When FePtPd6Ni8 (space group Cmmm) is calculated with PBEsol, the ΔH_mix relative to PtPd3Ni4 (I4/mmm) and FePd3Ni4 (I4/mmm) is 1.574 meV per atom, the ν (Hill average) is 0.319, the longitudinal sound speed in the polycrystalline material is 5.441 km/s, the polycrystalline transverse sound velocity is 2.805 km/s and the elastic Debye temperature θD is 403.4 K.